The B_Ga–Ga_As pair in zinc-blende gallium(III) arsenide in F-43m (charge +1, spin 1/2, about Cs symmetry, nucleus: As with 1 B at 2.14 Å and 3 Ga at 2.47 to 2.49 Å, 3.47 Å from the atom with the most spin, mean of 2 alike) was studied in PBEsol on HSE06 geometries (remark: probably depends on the cell's size), where its eQV_zz/h at the ⁷⁵As nucleus equals 19.0 MHz and its ∫(ρ↑ − ρ↓) dV over the atom's Voronoi cell equals 0.010 electrons.